Within r²SCAN+D3(BJ), Sr substituting for Ti (12-fold site) in Ti5Se4 (space group I4/m) (1 in 15) is found to have a substitution energy of 3.88 eV.
Within r²SCAN+SOC, the (101) CaPd2Au4 surface (space group #139) (8.4 Å thin film) is found to have a calculated electronic band gap of 0.00 eV.